Computed values

We ran HSE06 on r²SCAN geometries on 3C-SiC (F-43m) with Zn on 3.12% of the C sites (1.5×10²¹ cm⁻³) (periodic array of neutral dopants, at the undoped r2SCAN lattice, no spin-orbit coupling) (remark: not checked against measurements; the valence band edge is ill-defined) and found that its mean energy of the minority-spin Zn p level in the conduction band (above the valence band edge) is 2.40 eV, its bottom of the minority-spin Zn p level in the conduction band (above the valence band edge) is 2.40 eV, its top of the minority-spin Zn p level in the conduction band (above the valence band edge) is 2.40 eV, its filling of the minority-spin Zn p level in the conduction band is 0.0 % and its share on Zn of the minority-spin Zn p level in the conduction band is 27 %.